Calculated properties

Within LC-ωPBE, the sodium silver iodide NaAgI6 (No. 2) ((001) biaxial strain, ε = +0.75%) (remark: doubtful: it relaxed to a cell whose proportions differ from the given one's by over 8%) is found to have a theoretical band-gap energy of 5.43 eV.